Task: estimate the HSE06 on r2SCAN geometries result for an O atom (bonded to 2 Ga and 1 Zn; 2.91 Å from the defect) at an O vacancy (charge 0; the missing O was bonded to 2 Ga and 1 Zn; nearest metals Ga at 1.5 Å, Ga at 1.6 Å, Zn at 1.9 Å, Zn at 3.1 Å and Ga at 3.7 Å) in low-density a-InGaZnO₄ (ρ = 5.24 g/cm³) (remark: such values missed their lab check; a learned potential made the glass).
Answer: C_Q(¹⁷O) 5.67 MHz